DFT results

## TiAl3Li2Cs3F18 (R3m), start: r²SCAN
G₀W₀@r2SCAN results
minimum direct gap from r²SCAN-based G₀W₀: 9.98 eV
energy difference between the lowest direct and fundamental quasiparticle gaps (G₀W₀, r²SCAN starting point): 0.00 eV